amorphous Si71Al29 oxide | r2SCAN+rVV10 (remark: a learned potential made the glass; this method failed its lab check; its conductivities tend to be low) | Allen-Feldman thermal conductivity at 100 K: 0.447 W m⁻¹ K⁻¹ | Allen-Feldman thermal conductivity at 150 K: 0.632 W m⁻¹ K⁻¹ | Allen-Feldman thermal conductivity at 200 K: 0.763 W m⁻¹ K⁻¹ | Allen-Feldman thermal conductivity at 250 K: 0.859 W m⁻¹ K⁻¹ | Allen-Feldman thermal conductivity at 400 K: 1.03 W m⁻¹ K⁻¹ | Allen-Feldman thermal conductivity at 500 K: 1.09 W m⁻¹ K⁻¹
amorphous Sn63In24Ga13 oxide | r2SCAN+rVV10 (remark: a learned potential made the glass) | harmonic lattice specific heat CV at 100 K: 0.160 J/(g K) | harmonic lattice specific heat CV at 150 K: 0.238 J/(g K) | harmonic lattice specific heat CV at 200 K: 0.300 J/(g K) | harmonic lattice specific heat CV at 250 K: 0.346 J/(g K) | harmonic lattice specific heat CV at 300 K: 0.379 J/(g K) | harmonic lattice specific heat CV at 400 K: 0.422 J/(g K)